Computed values

| Compound | Case | Method | Remark | Isotropic hyperfine constant a of ⁵⁵Mn [MHz] | Uniaxial hyperfine parameter b of manganese-55 (defined by A∥ = a + 2b) [MHz] |
|---|---|---|---|---|---|
| α-GaN | Mg-Mn pair (Mg_Ga–Mn_Ga), charge -1, spin 2, about Cs symmetry, nucleus: Mn with 4 N at 1.89 to 2.02 Å, part of the defect and with the most spin | r²SCAN on HSE06 geometries | transition-metal guests' couplings missed their lab check; the orbital term is left out, and may be large | -72.8 | -20.4 |